Simulation summary

r2SCAN meta-GGA gives an O atom (bonded to 1 Ga and 2 Zn at 1.82 to 1.97 Å) in InGaZnO4 with an amorphous structure (quenched, defect-free, sample ID 2) (remark: such values missed their lab check; a learned potential made the glass) a quadrupole coupling C_Q of ¹⁷O of 4.02 MHz and a field-gradient asymmetry η of 0.51.
rev-vdW-DF2 with spin-orbit coupling predicts that a 4-layer MoSe2 slab in the AbA-BcB-CaC-AcA configuration (stacking sequence read from the bottom up, capital letters denote anions) (remark: not checked against measurements) has a mean electrostatic potential at layer 2's atoms minus layer 1's (from the bottom) of -43.9 mV, a mean electrostatic potential at layer 3's atoms minus layer 2's (from the bottom) of -54.3 mV and a mean electrostatic potential at layer 4's atoms minus layer 3's (from the bottom) of -11.5 mV.
rev-vdW-DF2 predicts that Al(CH3CH(CH2)CH3)3 adsorbed on Al/Ni-terminated NiAl(110) precovered with 1.8 (Cp) per nm² (cell cross-section 1.64 nm^2) (remark: an adsorbed state may be short-lived) has a longest Al-C bond length within the adsorbate of 2.01 Å and a longest C-C bond length within the adsorbate of 1.55 Å.
ωB97M-V//r2SCAN+rVV10 predicts that the reaction Si-H* + SiH2I2 → Si-I* + SiH3I on silicon (100) surface, 2×1 dimer reconstruction, with one hydrogen atom on each dimer atom (simulation cell cross-section 1.18 nm²) (remark: r2SCAN+rVV10 missed its lab check on barriers) has an activation barrier (from the adsorbed state) of 1.56 eV and a transition-state energy (relative to the separated reactants) of 1.06 eV.
DFT-LDA predicts that zinc-blende GaN doped with 6.25% Be on the cation sublattice and compensated by 2.08% vacancies on the N sublattice (fully relaxed Ga45Be3N47 supercell, one special quasi-random structure) (remark: not checked against measurements) has a lattice constant a of 4.438 Å.
CCSD(T)//ωB97X-D3(BJ) gives the reaction AsO2Br(g) + e⁻ → AsOBr(g) + O⁻(g) (remark: not checked against measurements) a thermochemical threshold energy at 0 K of 1.56 eV.
harmonic transition-state theory on rev-vdW-DF2 gives the reaction dmpd* → CH3C(CH)CHC(CH2)CH3* + H* on Ru(0001) (dmpd: 2,4-dimethylpentadienyl) (remark: this method missed its lab check on barriers) a log10 of the forward rate constant in s⁻¹ (200 °C) of 10.8, a log10 of the forward rate constant in s⁻¹ (300 °C) of 11.2, a log10 of the forward rate constant in s⁻¹ (400 °C) of 11.5 and a log10 of the backward rate constant in s⁻¹ (300 °C, per site at unit coverages) of 6.9.
harmonic transition-state theory on rev-vdW-DF2 gives *CH2CHCHCH2O + *O → *CH2CHCHCHO + *OH on Rh(111) (remark: this method missed its lab check on barriers; a lower path, on which other bonds change too, may exist; only an estimate, as no saddle converged) a log10 of the forward rate constant in s⁻¹ (200 °C, per site at unit coverages) of 2.2, a log10 of the forward rate constant in s⁻¹ (300 °C, per site at unit coverages) of 4.2, a log10 of the forward rate constant in s⁻¹ (400 °C, per site at unit coverages) of 5.6 and a log10 of the backward rate constant in s⁻¹ (300 °C, per site at unit coverages) of 0.7.
PBEsol on r2SCAN+rVV10 geometries predicts that Be-doped rock-salt MgO (2 Be replacing Mg in 16 formula units) (lowest arrangement found, stress-free, space group Cc, pseudocubic axes a ≤ b ≤ c) (remark: this method missed its lab check) has an optical permittivity along a of 3.19, an optical permittivity along b of 3.19 and an optical permittivity along c of 3.16.
HSE06 ΔSCF on r2SCAN+rVV10 geometries predicts that an Al atom (bonded to 3 C, and to N of the surface) of intact adsorbed AlMe3 on AlN(0001) with NH3 adsorbed on a quarter of the first-layer Al atoms and NH2 on all the others (surface coverage 1.00 nm⁻²) (remark: its lab check passed, but had no case like this; the slab has an unscreened polarization field; the slab's own field lowers the top's lines by roughly 0.55 eV against the substrate's) has a core-level Al 2p3/2 binding-energy shift (relative to the substrate's own line) of -1.14 eV.
r2SCAN on rescaled PBEsol geometries gives a freestanding nanowire (growth direction [0001], diameter 0.58 nm) of cobalt in P63/mmc, no. 194 (10 atoms/cell) (remark: a lower magnetic state may have been missed; another spin state competes) a largest atomic magnetic moment of 2.07 μB, a lowest atomic magnetic moment (negative if opposed to the largest) of 1.96 μB and a net sum of the atomic magnetic moments (per 10-atom cell) of 20.28 μB.
RPBE//r2SCAN+rVV10 gives the etch step (*O)3Si(NH2) + HF(g) + H2O(g) → (*O)3SiF + H2O(g) + NH3(g) (HF replacing NH2, with H2O as the proton's relay) on α-cristobalite SiO2(101) at a single-silanol coverage of 4.9 groups/nm² (supercell cross-section 1.63 nm²) (remark: r2SCAN+rVV10 missed its lab check on barriers) an activation barrier (from the adsorbed state) of 0.84 eV, a transition-state energy (relative to the separated reactants) of -0.05 eV, a reverse barrier (from the adsorbed products) of 1.48 eV and an overall barrier (largest rise from any state to a later one, desorption included) of 0.84 eV.
HSE06 hybrid DFT predicts that tetragonal (P42/nmc) ZrO2 with Ge on 25% of the cation sites (stress-free, one quasi-random Zr24Ge8O64 cell) (remark: not checked against measurements; the tetragonal cell is distorted, and is tetragonal only on average) has a mean optical permittivity of 4.45.
LC-ωPBE-D3(BJ)/SMD//B3LYP-D4 predicts that the aqueous cleavage of the Si-Si bond of SiH-Si across the dimer of a nine-atom cage cut from Si(100) and capped with H (a cluster model of silicon) by F⁻ (3 further explicit waters, etchant at 1 mol/L, associative path) (remark: this method missed its lab check) has a Gibbs energy of the product complex relative to the separated reactants (25 °C) of -7.6 kJ/mol.
r2SCAN+rVV10 predicts that the reaction O-[C3H9Si]* + Hf(NMe2)4 → O-Hf(NMe2)3* + [C3H9Si]NMe2 (Hf(NMe2)4 = tetrakis(dimethylamido)hafnium) at a full inhibitor layer of (dimethylamino)trimethylsilane (bound by SiMe3(NMe2) + H* → SiC3H9* + C2H7N; 3.4 per nm²), less one molecule per cell, on amorphous TiO2 surface bearing 4.1 OH groups per nm² (simulation cell cross-section 1.46 nm²) (remark: not checked against measurements; an unconfirmed saddle; one patch of a glass that a learned potential made) has a transition-state energy (relative to the separated reactants) of 0.94 eV and an activation barrier (from the adsorbed state) of 1.90 eV.
PBEsol on HSE06 geometries gives the C–Al complex (C_i–Al_Si) in 4H-silicon carbide in P63mc, no. 186 (4H polytype, charge 0, spin 1/2, on the quasi-cubic site of Si, about Cs symmetry, nucleus: Al with 5 C at 1.94 to 2.17 Å, part of the defect, 2.17 Å from the atom with the most spin) a quadrupole coupling eQVzz/h of ²⁷Al of 17.8 MHz and a net spin on the atom (in its Voronoi cell) of 0.001 electrons.
r2SCAN+rVV10 gives SiMe3(NMe2) adsorbed on bare RuO2(110) (intact molecule, surface coverage 0.85 nm^-2) (remark: the slab's magnetism is unchecked; the slab's magnetism is probably much exaggerated; at best metastable, as a reacted form is lower in r2SCAN+rVV10) a shortest bond from adsorbate C to surface Ru of 2.60 Å, a shortest bond from adsorbate N to surface Ru of 2.43 Å, a largest change in Si-N bond length on adsorption of 0.106 Å, a largest change in C-N bond length on adsorption of 0.040 Å and a largest change in Si-C bond length on adsorption of -0.014 Å.
CCSD(T)//ωB97X-D3(BJ) predicts that gaseous YOCl (name: chlorooxoyttrium) (remark: not checked against measurements) has a vertical ionization energy of 9.45 eV, an adiabatic ionization energy of 9.00 eV, a vertical electron affinity of 1.33 eV, an adiabatic electron affinity of 1.44 eV and an anion vertical detachment energy of 1.47 eV.
r2SCAN-D4//ωB97X-D3(BJ) gives the gas-phase dissociative electron attachment e⁻ + nPrSH → CH3CH2CH2S⁻ + H (parent molecule: 1-propanethiol) (remark: not checked against measurements) a thermochemical threshold energy at 0 K of 1.72 eV.
r2SCAN+rVV10 gives B2H6 on unpassivated, bare W(110) (coverage 0.88 per nm², reacted: split into BH3 (on W), BH2 (on W) and H (on W), 3 B-H bonds opened) (remark: this method missed its lab check; other products may be lower) a reactive adsorption energy from the gas (negative if exothermic) of -4.10 eV.
HISS predicts that the Si₂N dangling-bond center near the Si(001)–Si2N2O interface after H addition (0.4 Å into the a-Si2N2O from interface 1) (remark: one site in one model; one charge is only metastable; a lower structure may be missing; its depth differs with its charge; the same calculation in HSE06 missed its lab check) has a transition level above valence band of Si (+2/0) of -0.12 eV.
HSE06 ΔSCF on r2SCAN+rVV10 geometries predicts that a C atom (in C2H5S; bonded to 2 H, C and S) of reacted EtSH (split into C2H5S (on In) and H (on O)) on bare (111) surface of cubic bixbyite In2O3 (surface coverage 0.56 nm⁻²) (remark: its lab check passed, but had no case like this; other products may be lower) has a core-level C 1s binding energy (from the vacuum level of the adsorbate-free surface, calibrated to one measured line) of 290.52 eV.
rev-vdW-DF2 gives SiHBr on Mo(110) (remark: this method missed its lab check; some starts fell apart, so it may be short-lived) a formation energy (against SiH4(g), HBr(g) and H2(g)) of -2.73 eV.
DFT (PBEsol) gives the Al-terminated θ-CuAl2(110) / 3.3 C atoms per nm² / Al2-terminated θ-CuAl2(110) junction (listed from the bottom up, close-packed rows parallel) (remark: the same calculation in r2SCAN missed its lab check; an idealized interface) a work of separation (at the weakest cut) of 2.41 J/m².
HSE06 hybrid DFT predicts that Sb on N's site in wurtzite GaN in P63mc (charge +2, spin 1, about C1 symmetry, nucleus: N with 4 Ga at 1.90 to 1.98 Å, 3.25 Å from the atom with the most spin, mean of 2 alike) (remark: the ground state is unsure) has a principal ¹⁴N hyperfine value (smallest in size) of 3.08 MHz, a principal ¹⁴N hyperfine value (middle in size) of 3.11 MHz, a principal ¹⁴N hyperfine value (largest in size) of 10.7 MHz and a core-polarization part of the isotropic ¹⁴N hyperfine coupling of -2.47 MHz.
PBE0-D3(BJ) gives the gas-phase reaction WMeCl5 → WCl5 + Me (remark: spin-orbit coupling is treated only roughly) a bond dissociation enthalpy at 298 K of 96.0 kJ/mol and a reaction entropy at 298 K and 1 bar of 153 J/(mol K).
optB88-vdW on rev-vdW-DF2 geometries predicts that an ordered monolayer of the thiol C11H22S (R-SH → RS* + H*, R = undec-10-enyl, H* on a surface anion) on bare (0001)-oriented α-Al2O3 substrate (grafting density 3.41 molecules/nm², 2 per simulation cell) (remark: this kind of calculation missed its lab check; such changes were mostly too negative) has a change in work function on coating (the step in the vacuum level, with no band bending) of 1.31 eV.
DFT-LDA predicts that the P21/c monoclinic phase of Hf0.5Zr0.5O2 with Sc dopants on 12.5% of cation sites and Nb co-dopants on 12.5% (fully relaxed Hf12Zr12Sc4Nb4O64 supercell, one special quasi-random structure) has a mean static permittivity (at fixed strain) of 19.9, a lowest principal static permittivity (at fixed strain) of 16.0, a middle principal static permittivity (at fixed strain) of 20.8 and a highest principal static permittivity (at fixed strain) of 22.9.
LAK on r2SCAN geometries predicts that an In atom (bonded to 5 O at 2.11 to 2.18 Å) in amorphous indium gallium zinc oxide with an atomic ratio of In:Ga:Zn = 2:1:1 (quenched, defect-free, sample ID 4) (remark: such values missed their lab check, which had only other elements; a learned potential made the glass) has a quadrupole coupling C_Q of ¹¹⁵In of 266 MHz.
r2SCAN+rVV10 predicts that the reaction Ge2H6(g) → GeH3* + GeH3* (dissociative adsorption) at the two atoms of one dimer (bare Si and bare Si) on H-terminated Si(001)-(2×1) apart from the reaction site, with one As atom in the nearest equivalent top-layer site not bonded to the reaction site (no H on As, 2.36 nm² surface cell) (remark: not checked against measurements) has an adsorption energy before reaction (negative if bound) of -0.55 eV and a reaction energy (from the separated reactants to the product) of -2.69 eV.
LC-ωPBE gives the •Si≡N3 defect near the Si3N4/GaN(1-100) interface (5.0 Å into the amorphous Si3N4 from interface 2, total charge 0, reaction: Si• + H2 → Si-H + H) (remark: one path at one site in one model; the bonds that change differ from those named; the released atom ends up bonded, not free; an end point may not be fully relaxed; not checked against measurements) an energy of the initial state relative to the neutral dangling bond alone and H2 in the gas of 0.64 eV, an energy of the transition state relative to the neutral dangling bond alone and H2 in the gas of 1.08 eV and a reaction energy from separated reactants to separated products of 0.65 eV.
HSE06 hybrid DFT gives O vacancy in the vicinity of the a-InGaZnO4/a-Al2O3 interface (6.6 Å into the a-InGaZnO4 from interface 2) (remark: one site in one model; one charge is only metastable; the glass itself may hold the carrier; includes a wider rearrangement of the stack; a lower structure may be missing; this method missed its lab check) a transition level above valence band of amorphous InGaZnO4 (+2/+1) of 2.76 eV.